Computed values

| compound | symmetry | system | method | remark | E<sub>vac</sub> − E<sub>CBM</sub> [eV] | observed |
|---|---|---|---|---|---|---|
| Cd<sub>2</sub>Te<sub>3</sub>Zn | Imm2 | (010) surface, slab thickness = 6.7 Å | RPBE | - | 3.41 | - |
| HfMoN2O2 | C2/m | (110) surface, 7.5 Å film | r2SCAN meta-GGA | - | 4.78 | - |
| In<sub>4</sub>SSe<sub>2</sub>Te | - | 2D form | HSE06 hybrid DFT | doubtful | 4.06 | - |
| In<sub>2</sub>SSe | P3m1 | 2D form, 1L | HSE06@PBE | doubtful | 4.33 | - |
| rock-salt caesium chloride | - | (001) surface, slab thickness = 10.3 Å | DFT (PBEsol) | - | 1.11 | - |
| Al2PAs | R3m | (11-20) surface, 3.9 Å film | DFT-LDA | - | 4.00 | - |
| Li2MgZrO4 | I-4m2 | (100) surface, 8.4 Å film | HSE06 hybrid DFT | - | 1.07 | - |
| Be<sub>3</sub>CdS<sub>3</sub>Se | R3m | (11-20) surface, slab thickness = 3.6 Å | r2SCAN meta-GGA | - | 3.07 | - |
| SrCdF4 | R-3m | (11-20) surface, 4.0 Å film | DFT-LDA | - | 3.10 | - |
| A-type yttrium(III) oxide | - | (11-20) surface, slab thickness = 7.3 Å | DFT (PBEsol) | - | 1.57 | Y2O3 (Ia-3): electron affinity = 1.84 eV |
| WMoSe4 | Cm | sheet, 2 layers | DFT-LDA | doubtful | 4.13 | - |
| MgHf2O5 | Cmcm | (001) surface, 10.5 Å film | DFT (PBE) | - | 1.87 | - |
| ClHLi<sub>2</sub> | R-3m | (11-20) surface, slab thickness = 8.3 Å | DFT (PBEsol) | - | 1.79 | - |
| CMgSnTe | - | thin film exposing the (11-20) face, approximately 8 Å thick, indexed in the unit cell of the ordered structure | revPBE+D3(BJ) | - | 4.23 | - |
| LiZnN (lithium zinc nitride) | F-43m | (110) surface, slab thickness = 8.7 Å | DFT (PBE) | - | 3.34 | - |
| PtS<sub>4</sub>Sn | P2/m | 2D form, 2-layer-thick film | DFT-LDA | - | 5.15 | - |